DFT results

| Crystal | Symmetry | Case | Theory | Remark | Result |
|---|---|---|---|---|---|
| Zr2Si | I4/mcm | (101) surface, 6.2 Å film | AM05 | doubtful: it includes the strain energy of another functional's geometry | E_surf 2.27 J m⁻² |
| ordered Sn₀.₅Si₀.₅O₂ | Pc, No. 7 | - | GGA-PBEsol | doubtful | hole effective mass (harmonic mean over directions) 5.378 mₑ |
| rock-salt NSc | Fm-3m, No. 225 | - | revPBE | - | D(E) averaged from about 0.2 eV below to about 0.2 eV above E_F 0.022 states/eV per atom |
| HfN₃Zr₂ | P-3m1, No. 164 | - | GGA-PBE | - | D(E) averaged from about 0.2 eV below to about 0.2 eV above E_F 0.296 states/eV per atom |